Calculated properties

- monoclinic silver carbonate, substitutional nickel on the carbon site, substituted fraction x = 1/6: PBEsol (remark: doubtful: the moment doesn't fit the electron count, so bands are partly filled on this k-mesh) calculated gap between filled and empty levels 0.000 eV
- cubic zirconium vanadate (space group Pa-3), substitutional tungsten on the zirconium site, substituted fraction x = 1/4: PBEsol calculated gap between filled and empty levels 0.000 eV
- Ba3 Ge4 (space group Cmmm), neutral germanium-site vacancy (site 1 of 4), supercell of 28 atoms: r2SCAN calculated gap between filled and empty levels 0.110 eV
- LiAc2FeO6 (space group Fm-3m), neutral Li-on-Fe antisite, 40-atom cell: HSE06 (remark: not the ground state) calculated gap between filled and empty levels 0.928 eV, net spin moment of the cell 13 μB, largest spin moment on one atom 2.784 μB
- Hf2 S3 Se3 Sn1 (space group P3m1): rVV10 calculated gap between filled and empty levels 0.190 eV
- Ga1 In5 P4 Sb2 (space group C222), neutral indium-on-phosphorus antisite defect, supercell of 24 atoms: optB88-vdW calculated gap between filled and empty levels 0.000 eV
- Hf1 Se8 Sn3 (space group P-1), substitutional phosphorus on the selenium site (site 1 of 4), substituted fraction x = 1/16: HSE06+D3(BJ) calculated gap between filled and empty levels 0.076 eV, net spin moment of the cell 1 μB, largest spin moment on one atom 0.358 μB
- Al1 As5 B2 Ga2 (space group Cm), substitutional germanium on the boron site (site 1 of 2), substituted fraction x = 1/12: HSE06 calculated gap between filled and empty levels 0.000 eV
- RhSbS3, Sn substituting for Rh in a sheet, 1 in 8: LDA calculated gap between filled and empty levels 0.000 eV
- Zn3N2 (zinc nitride) (space group Ia-3), substitutional cadmium on the zinc site, substituted fraction x = 1/24: PBEsol+D3 calculated gap between filled and empty levels 0.015 eV
- ordered AlP0.4As0.4Sb0.2 (space group Cm), substitutional germanium on the aluminum site (next to 1 As and 3 P), substituted fraction x = 1/15: HSEsol (remark: doubtful: the moment doesn't fit the electron count, so bands are partly filled on this k-mesh) calculated gap between filled and empty levels 0.000 eV, net spin moment of the cell 0.501 μB, largest spin moment on one atom 0.064 μB
- In7 P2 Sb5 (space group Cm), neutral phosphorus-site vacancy (site 1 of 2), supercell of 42 atoms: r2SCAN+rVV10 calculated gap between filled and empty levels 0.000 eV